Ta-Au-Al compound TaAu₃Al₂ (P4/mmm, #123); SevenNet-0 (machine-learned potential); compression modulus 132 GPa
aluminum niobate (I4̄m2, #119); DFT-PBEsol; compression modulus 185 GPa